Calculated properties

With DFT (PBE), we obtain for the (11-20) surface of SrSi2 (R-3m) (5.8 Å film) (remark: doubtful) an electronic DOS in a window of about ±0.2 eV centered on the Fermi energy of 0.059 states/eV per atom.
With r2SCAN meta-GGA, we obtain for a tetragonal TaVC2(110) slab (P4/mmm) (10.8 Å film) an electronic DOS in a window of about ±0.2 eV centered on the Fermi energy of 0.506 states/eV per atom.
Calculations on an orthorhombic manganese phosphide(001) slab (Pnma) (5.8 Å film) with r2SCAN meta-GGA yield an electronic DOS in a window of about ±0.2 eV centered on the Fermi energy of 0.671 states/eV per atom, a spin polarization ratio near the Fermi energy of 0.80 % and a largest local magnetic moment (spin contribution) of 3.023 μ_B.
Calculations on orthorhombic Ag2CuSn (Pmn2_1) with PBE+rVV10L yield an electronic DOS in a window of about ±0.2 eV centered on the Fermi energy of 0.255 states/eV per atom.
Calculations on B33 ZrNi (Cmcm) with DFT (PBEsol) yield an electronic DOS in a window of about ±0.2 eV centered on the Fermi energy of 0.694 states/eV per atom and a mean magnitude of the group velocity on the Fermi surface of 3.065 10⁵ m/s.
Calculations on a hexagonal AlCu(11-20) slab (P-6m2) (9.8 Å film) with DFT (PBEsol) yield an electronic DOS in a window of about ±0.2 eV centered on the Fermi energy of 0.297 states/eV per atom.
Calculations on a cubic vanadium nitride(110) slab (F-43m) (7.7 Å film) with DFT-LDA yield an electronic DOS in a window of about ±0.2 eV centered on the Fermi energy of 0.873 states/eV per atom.
With DFT-LDA, we obtain for monoclinic VSnS4 (P2/m) an electronic DOS in a window of about ±0.2 eV centered on the Fermi energy of 0.512 states/eV per atom, a spin polarization ratio near the Fermi energy of 27.62 % and a largest local magnetic moment (spin contribution) of 0.482 μ_B.
With DFT (PBEsol), we obtain for an orthorhombic nickel monosilicide(100) slab (Pmmn) (7.4 Å film) an electronic DOS in a window of about ±0.2 eV centered on the Fermi energy of 0.435 states/eV per atom.
Calculations on the (101) surface of CuO (P42/mmc) (10.1 Å film) with DFT (PBE) yield an electronic DOS in a window of about ±0.2 eV centered on the Fermi energy of 0.558 states/eV per atom.
Experimentally, MnSi (P213) has an ordered moment of 0.4 μB (cubic B20, for Mn, helimagnetic ordered state). With r2SCAN meta-GGA, we obtain for B20 manganese monosilicide (P2_13) an electronic DOS in a window of about ±0.2 eV centered on the Fermi energy of 0.440 states/eV per atom, a spin polarization ratio near the Fermi energy of 6.93 % and a largest local magnetic moment (spin contribution) of 2.046 μ_B.
With DFT (PBEsol), we obtain for the (10-10) surface of Zr2NbN3 (P-3m1) (8.3 Å film) an electronic DOS in a window of about ±0.2 eV centered on the Fermi energy of 0.558 states/eV per atom.
With DFT (PBEsol), we obtain for the (010) surface of MgYRu (Cmcm) (4.5 Å film) an electronic DOS in a window of about ±0.2 eV centered on the Fermi energy of 1.188 states/eV per atom.
With DFT (PBE), we obtain for the (11-20) surface of TiWN (P3m1) (4.5 Å film) an electronic DOS in a window of about ±0.2 eV centered on the Fermi energy of 0.670 states/eV per atom.
Calculations on a CaF2-type nickel disilicide(110) slab (7.6 Å film) with DFT (PBE) yield an electronic DOS in a window of about ±0.2 eV centered on the Fermi energy of 0.256 states/eV per atom.
Calculations on the (010) surface of TaVP2 (Imm2) (4.9 Å film) with r2SCAN meta-GGA yield an electronic DOS in a window of about ±0.2 eV centered on the Fermi energy of 0.838 states/eV per atom.